[GGA-PBEsol] SbGa2AlN4 (space group Pm, No. 6): calculated band gap = 0.00 eV
[GGA-PBE] Sn2NiCu2Ag3 (space group Pm, No. 6): shortest Cu–X distance (X in the first shell) = 2.699 Å, maximum distance from Cu to its first-shell neighbors = 3.089 Å
[GGA-PBE] vacancy-ordered double perovskite SnCs2Cl6, (110) plane strained biaxially by -2%: density = 3.261 g/cm³, mean nearest-neighbor separation = 2.756 Å, shortest Cs–X distance (X in the first shell) = 3.733 Å, maximum distance from Cs to its first-shell neighbors = 3.870 Å, strain component in the direction normal to (110) = 1.674 %
[SCAN] SnMg3 (space group P63/mmc, No. 194): N(E) within ~0.2 eV of EF = 0.430 states/eV per atom